Calculated properties

## B on Si's site with added H near the interface of Si4O5N2 on Si(001), 7.7 Å into the Si from interface 1
r²SCAN results
remark: one site in one model; one charge is only metastable; the same calculation in HSE06 missed its lab check
ε(0/-1) − E_VBM, Si: 1.02 eV

## Ag_Ti defect at a depth of 1.0 Å in Si-terminated C49-TiSi₂(021), cell axes a < c < b, Ag moves off the lattice site on relaxation
RPBE on rescaled rev-vdW-DF2 geometries results
remark: the same calculation in rev-vdW-DF2 missed its lab check on pure metals; the real surface would probably be partly covered by its own adatoms
substitution energy of Ag for Ti relative to bulk Ag and bulk Ti: 2.30 eV
solute segregation energy (zero at the corresponding site 4.5 Å deep, negative where this site is more stable): -1.77 eV

## CH₃CH(CH₃)NCCH₃ adsorbate on the Co/Si-terminated CoSi₂(110) facet
optB88-vdW//rev-vdW-DF2 results
remark: the same calculation in rev-vdW-DF2 missed its lab check
formation energy (gas-phase references: CH₄, NH₃, H₂): 2.86 eV

## h-BN (space group P63/mmc), Be on B's site next to C on N's site, at the measured lattice, charge 0, spin 1, about C2v symmetry, nucleus: B with 3 N at 1.44 to 1.45 Å, 3.74 Å from the atom with the most spin, mean of 2 alike
r²SCAN on HSE06 geometries results
remark: the ground state is unsure
e²qQ/h for ¹¹B: 3.73 MHz
Voronoi atomic spin population ρ: 0.009 electrons